[r2SCAN] CaYPd6 (P4/mmm): shear modulus = 39 GPa, Young's modulus = 106 GPa
[r2SCAN] Mg5Ta4O15 (P-3c1): shear modulus = 44 GPa, Young's modulus = 123 GPa
[r2SCAN] TaWB (Cmcm): shear modulus = 193 GPa, Young's modulus = 480 GPa
[r2SCAN] Ca2PtIrO6 (P21/c): shear modulus = 69 GPa, Young's modulus = 183 GPa
[r2SCAN] CaPd2Cu3 (P6/mmm): shear modulus = 50 GPa, Young's modulus = 131 GPa
[r2SCAN] Y3Sc2Zr3N8 (R-3m): shear modulus = 159 GPa, Young's modulus = 382 GPa
[r2SCAN+rVV10] As2P2S7 (P21/c): shear modulus = 6 GPa, Young's modulus = 16 GPa
[r2SCAN+rVV10] Sn(CO3)2 (tin(IV) carbonate) (Pa-3): shear modulus = 23 GPa, Young's modulus = 62 GPa
[r2SCAN] PrSn2 (Cmmm): shear modulus = 31 GPa, Young's modulus = 77 GPa
[r2SCAN] DyTiSi (P4/nmm): shear modulus = 60 GPa, Young's modulus = 148 GPa
[r2SCAN] Y2InAl2 (Cmmm): shear modulus = 45 GPa, Young's modulus = 112 GPa
[r2SCAN+rVV10] Cd(C4H3O2N2)Cl·H2O (P21/c): shear modulus = 10 GPa, Young's modulus = 27 GPa